Simulation summary

[DFT-r2SCAN] Ti₂N on AlGaN₂(101̄0): areal energy density of the interface = -1.39 J/m^2